## monoclinic GaInZn2P2O2 (Pm), superlattice period 2 + 2
DFT (PBEsol) results
optical reflectivity at a wavelength of 589 nm: 27.49 %
index of refraction at 589 nm: 3.018
k at 589 nm: 0.710
index of refraction at 193 nm: 1.780
k at 193 nm: 2.108

## TaVPd (P4mm), 1 + 1 superlattice
TASK results
optical reflectivity at a wavelength of 589 nm: 58.33 %
k at 589 nm: 3.650
index of refraction at 193 nm: 1.335
k at 193 nm: 2.514

## tetragonal PdTa2 (I4/mcm)
TM results
optical reflectivity at a wavelength of 589 nm: 60.08 %
index of refraction at 589 nm: 3.152
k at 589 nm: 3.788
index of refraction at 193 nm: 1.739
k at 193 nm: 2.119

## tetragonal Bi2InCu2Ag (P-4m2)
SCAN results
optical reflectivity at a wavelength of 589 nm: 71.77 %
index of refraction at 589 nm: 2.114
k at 589 nm: 4.500
index of refraction at 193 nm: 0.858
k at 193 nm: 1.877

## SrAuAs (P63/mmc)
DFT-LDA results
optical reflectivity at a wavelength of 589 nm: 49.53 %
index of refraction at 589 nm: 3.757
k at 589 nm: 2.674
index of refraction at 193 nm: 1.633
k at 193 nm: 1.623

## CaAg2 (P6/mmm)
MS2 results
optical reflectivity at a wavelength of 589 nm: 70.31 %
index of refraction at 589 nm: 1.713
k at 589 nm: 3.965
index of refraction at 193 nm: 0.941
k at 193 nm: 1.333

## cubic perovskite YAlO3 (Pm-3m)
G0W0+BSE results
optical reflectivity at a wavelength of 589 nm: 13.14 %
index of refraction at 589 nm: 2.137
measured: YAlO3 (perovskite): refractive index = 1.94 (emission peak 347 nm)

## HfWSi (Pnma)
r²SCAN+rVV10 results
optical reflectivity at a wavelength of 589 nm: 50.79 %
index of refraction at 589 nm: 3.659
k at 589 nm: 2.834
index of refraction at 193 nm: 2.035
k at 193 nm: 2.023

## ZrSnS4 (C2/m)
rev-vdW-DF2 results
optical reflectivity at a wavelength of 589 nm: 33.15 %
index of refraction at 589 nm: 3.078
k at 589 nm: 1.337
index of refraction at 193 nm: 1.887
k at 193 nm: 2.474

## orthorhombic SnCdSe (Cmme)
DFT (r2SCAN) results
optical reflectivity at a wavelength of 589 nm: 58.34 %
index of refraction at 589 nm: 4.290
k at 589 nm: 3.633
index of refraction at 193 nm: 0.665
k at 193 nm: 1.647

## Th2CuAgAsPO2 (Pmm2), 1 + 1 superlattice
DFT-LDA results
optical reflectivity at a wavelength of 589 nm: 46.88 %
index of refraction at 589 nm: 4.460
k at 589 nm: 1.941
index of refraction at 193 nm: 2.109
k at 193 nm: 1.817

## tetragonal ZnMnZr2 (P4/mmm)
DFT (r2SCAN) results
optical reflectivity at a wavelength of 589 nm: 51.75 %
index of refraction at 589 nm: 3.875
k at 589 nm: 2.891
index of refraction at 193 nm: 1.167
k at 193 nm: 2.310